DFT results

We ran r2SCAN+rVV10 on the (11-20) surface of LaPtAs [P-6m2] (10.8 Å film) (remark: doubtful: it includes the strain energy of another functional's geometry) and found that its E_surf is 1.41 J/m^2.
When the (1 0 0) facet of Cu2HgSiS4 [No. 121] (d_slab = 5.4 Å) is calculated with r2SCAN meta-GGA, the E_surf is 0.63 J/m^2.